Simulation summary

[WC] GaAlSb₂ [P4̄m2, No. 115]: cell volume per atom = 28.9 A^3/atom
[MACE-MPA-0 (machine-learned potential)] HfTa₂NbN₄ [P3m1, No. 156], ordered P3m1 structure with 10% unlike-atom pairs: cell volume per atom = 11.0 A^3/atom
[rigid-ion Morse (force field)] MgZnO₂ [C2/m, No. 12], uniaxial strain ε = +2% along [010]: cell volume per atom = 9.4 A^3/atom
[r²SCAN] Ga2NbSbO8 [Cm]: cell volume per atom = 12.4 A^3/atom
[PBEsol] GdFe2Ge2 [I4/mmm]: cell volume per atom = 15.7 A^3/atom
[GFN1-xTB (tight binding)] Ir₇Pt [Cmmm, No. 65], -2.4% isotropic strain within the (010) plane: cell volume per atom = 15.2 A^3/atom
[PBEsol] InGa₃N₃As [P3m1, No. 156]: cell volume per atom = 14.9 A^3/atom
[PBEsol] Ti₄C₃ [R3̄m, No. 166]: cell volume per atom = 12.3 A^3/atom
[PBE+D3(BJ)] SbTaF8 [Cmmm]: cell volume per atom = 14.7 A^3/atom
[r²SCAN] TiSi₃O₈ [P4̄m2, No. 115], uniaxial strain ε = -1% along [001]: cell volume per atom = 18.6 A^3/atom
[r²SCAN] Ti₆GaPb [P6̄m2, No. 187]: cell volume per atom = 17.4 A^3/atom
[PBEsol] TiBiFe2O6 [R3], at 3 GPa (remark: not the ground state): cell volume per atom = 11.2 A^3/atom